monoclinic SbSe2 [C2/m], 2D form, thickness of 2 layers by HSE12 → calculated band gap E_g 1.76 eV
InAl2P2As [Cm], (010) surface, 8.0 Å film by HSEsol → calculated band gap E_g 2.05 eV
Ge2LaPdSi, film with its surfaces parallel to the (100) planes, ca. 11 Å thick, in the ordered crystal's own setting, outermost La sites occupied by Y by HSE → calculated band gap E_g 0.00 eV
InGaSe2 [P3m1], sheet, 1 layer by HSE06@PBE → calculated band gap E_g 2.33 eV
Na3Cu3P2Se2S6 [P1] by PBEsol+D3 → calculated band gap E_g 1.71 eV
orthorhombic Bi2CoHfSc3Zr2 [Amm2] by r2SCAN+rVV10 → calculated band gap E_g 0.00 eV
trigonal Al2Ge2Nd [P-3m1] by r²SCAN → calculated band gap E_g 0.00 eV
hexagonal PbS (lead sulfide) [P6_3/mmc] by HSE → calculated band gap E_g 0.16 eV; vs observed: PbS (NaCl type, Fm-3m): band gap 0.42 eV